First-principles data

Q: What does SevenNet-l3i5 (machine-learned potential) give for Ba2 F1 O3 Tl1 (P4/nmm, no. 129) (remark: without LO-TO splitting)?
A: The highest Γ-point phonon frequency is 479 cm-1.

Q: What does PBEsol give for Cu1 Fe1 Pb1 (P4/nmm, no. 129)?
A: The bulk modulus B is 95 GPa.

Task: estimate the PBEsol result for α-Cd3P2 (P42/nmc).
Answer: mass per unit volume 5.704 g/cc, mean distance to the closest neighbouring atom 2.538 Å, unit-cell edge length a 8.718 Å, length of lattice vector c 12.23 Å and d_avg (Cd site to first-shell neighbours) 2.605 Å
Experiment gives Cd3P2 (P42/nmc) a density of 5.6 g/cm³ (300 K, X-ray) and a = 8.76, c = 12.3 Å (Zn3P2 type).

Task: estimate the HSE12s result for Ag2 Co2 In3 Sb3 (P3m1, no. 156) (at 2 gigapascals).
Answer: electronic density of states near the Fermi level (within about 0.2 eV) 0.348 states/eV per atom

Q: What does CHGNet 0.3.0 (machine-learned potential) give for BaTiV2O8 (P-3m1)?
A: The average volume per atom is 16 Å³ per atom.

Task: estimate the SCAN result for Mn1 Ru1 V4 (P4/mmm, no. 123) ([100]–[001] shear strain: +4.5%).
Answer: electronic density of states near the Fermi level (within about 0.2 eV) 0.564 states/eV per atom

Q: What does GAM give for RuCo7 (Pmmm) (remark: doubtful: it includes the strain energy of another functional's geometry)?
A: The formation energy from the elements is 0.1 eV/atom.

Q: What does LDA give for SOI2 (P21/c) (at 1 GPa)?
A: The calculated band gap is 1.1 eV.

Task: estimate the HSE06 result for Cd2Zn3Se3Te2 (R3m) (at 1.5 GPa).
Answer: calculated band gap 0.9 eV

Q: What does rev-vdW-DF2 give for Nb2 Pd1 S6 (C2/m, no. 12) (+1% uniaxial strain parallel to [010])?
A: The calculated band gap is 0.0 eV.

Task: estimate the PBEsol result for Sb1 Sc4 Sn1 Te2 (P2/m, no. 10).
Answer: formation energy from the elements -1.0 eV/atom

Q: What does PBEsol give for Co5 O8 (F-43m, no. 216)?
A: The formation energy from the elements is -1.0 eV/atom.

Task: estimate the PBEsol result for Au2 Co2 Cu1 Sb1 (P-6m2, no. 187).
Answer: mean distance to the closest neighbouring atom 2.533 Å, unit-cell edge length a 4.283 Å and average Cu-site bond length (11 nearest neighbors) 2.710 Å

Task: estimate the r²SCAN+SOC result for ordered Au₂Sn₀.₅Ge₀.₅Sb (P2/m, no. 10).
Answer: electronic density of states near the Fermi level (within about 0.4 eV) 0.406 states/eV per atom

Task: estimate the TASK result for Al1 Cs1 Te2 (Ama2, no. 40) (remark: doubtful).
Answer: harmonic average of the effective mass of holes over crystal directions 1.626 m_e

Task: estimate the PBEsol result for Ag2HfWO6 (R3).
Answer: extinction coefficient κ (λ = 589 nm) 0.045 and refractive index at 193 nm 1.944

Q: What does r2SCAN give for Mg4ScAg5 (P4/mmm)?
A: The mass per unit volume is 6.160 g/cc, the mean distance to the closest neighbouring atom is 2.868 Å, the unit-cell edge length a is 3.306 Å, the length of lattice vector c is 16.81 Å and the average Sc-site bond length (12 nearest neighbors) is 3.067 Å.

Q: What does LDA give for F6 Ga1 K2 Li1 (Fm-3m, no. 225)?
A: The calculated direct gap Eg,dir is 6.718 eV.

Q: What does PBEsol give for Y4Al5Zn (Amm2) (-0.5% uniaxial strain along [100])?
A: The electronic density of states near the Fermi level (within about 0.2 eV) is 0.784 states/eV per atom, the total energy per atom referenced to zero strain is 0.246 meV per atom and the stress along the uniaxial loading direction (positive for tension) is -0.639 GPa.

Task: estimate the PBEsol result for Ni5 Pt7 (Pmm2, no. 25) (+2% biaxial strain parallel to (010)).
Answer: average volume per atom 14 Å³ per atom

Task: estimate the TASK result for Al6 Cr1 Hf1 (P4/mmm, no. 123).
Answer: magnetic moment 0.3 μB per atom

Task: estimate the r²SCAN+rVV10 result for C₅H₃Br₂N (Fmm2, no. 42).
Answer: harmonic average of the effective mass of holes over crystal directions 1.262 m_e

Task: estimate the RS-DDH result for pyrochlore In₂Si₂O₇ (at 5 gigapascals).
Answer: calculated band gap 4.6 eV

Q: What does MS1 give for Pd4 Si1 (P4/nmm, no. 129)?
A: The electronic density of states near the Fermi level (within about 0.2 eV) is 0.390 states/eV per atom.

Task: estimate the PET-OMat-S (machine-learned potential) result for Zr2HfRh3 (Immm).
Answer: formation energy from the elements -0.9 eV/atom

Q: What does PBEsol+DMFT give for Cu4 Ni1 Pd1 Zn6 (I4/mmm, no. 139)?
A: The maximum PM-phase persistent d-shell moment is 0.080 Bohr magnetons, the largest instantaneous d-shell magnetic moment is 0.875 Bohr magnetons and the mass enhancement m*/m is 1.090.

Task: estimate the DSH result for C₄H₅N₃O₅ (P-1, no. 2) (+0.75% biaxial strain parallel to (001)).
Answer: calculated direct gap Eg,dir 5.630 eV

Task: estimate the optPBE-vdW result for ordered GaP₀.₅As₀.₃₇₅Sb₀.₁₂₅ (P3m1, no. 156) (+1% uniaxial strain parallel to [11-20]).
Answer: average volume per atom 23 Å³ per atom

Task: estimate the r2SCAN result for F6 H8 N2 Ti1 (P-3m1, no. 164) (remark: doubtful).
Answer: harmonic average of the effective mass of holes over crystal directions 5.439 m_e

Task: estimate the r2SCAN result for Ag1 Co1 (R-3m, no. 166).
Answer: electronic density of states near the Fermi level (within about 0.2 eV) 0.510 states/eV per atom, avg. Fermi velocity vF 5.553 10⁵ m/s, degree of spin polarisation around EF -50.60 %, maximum local spin moment 2.057 Bohr magnetons and orbital moment of the most magnetic element 0.103 Bohr magnetons

Task: estimate the HSE06 result for MnRhCoSi (F-43m) (-3% biaxial strain in the (001) plane, other dimensions held).
Answer: electronic density of states near the Fermi level (within about 0.2 eV) 0.183 states/eV per atom, degree of spin polarisation around EF 84.23 % and maximum local spin moment 3.671 Bohr magnetons

Task: estimate the MS-PBEl result for Pt3 Ru1 Si4 Zr2 (P-4m2, no. 115) (at 5 gigapascals).
Answer: electronic density of states near the Fermi level (within about 0.2 eV) 0.335 states/eV per atom